Simulation summary

crystal	space group	functional	remark	result
Zr2CoNi	Fm-3m	r2SCAN	-	density ρ 7.58 g/cm³; energy above the convex hull of competing phases 85 meV atom⁻¹; cohesion energy 5.49 eV/atom; N(E_F) 0.79 per eV per atom
boron-doped silicon grown at 1200 °C with a dopant concentration of 10^19.45 cm⁻³	-	HSE (25% exact exchange in Si, 33% in Ge) defect energies with mass action	an upper limit	log10 of the compensating charge concentration in cm⁻³ 12
hexagonal CuH3Na2	P-62m	PBE	-	magnetization M 0.00 μB per atom
thallium magnesium trifluoride fluoroperovskite	-	r2SCAN	-	calculated band-gap energy 4.65 eV